DFT results

crystal; system; method; remark; ionization potential (IP) [eV]
MoTe2; sheet; DFT (PBE); -; 4.84
AlGaTe2; 2D sheet, +0.8% biaxial strain in its plane; PBE0@PBE; doubtful; 6.25
MoSeTe; 2D sheet, +4.8% biaxial strain in its plane; DFT-LDA; doubtful; 5.64
Sn2S3Se; sheet; MS2; doubtful; 6.42
Si2AsP; sheet, -1% biaxial strain in its plane; DFT (PBE); -; 5.57
GaSe; sheet; DFT-LDA; -; 5.71
Ge2PBr; sheet, +2% biaxial strain in its plane; DFT-LDA; -; 5.81
MoWSe3Te; 2D sheet, +1.5% uniaxial strain in its plane, at right angles to a shortest lattice vector, other dimensions held; DFT (r2SCAN); doubtful; 5.52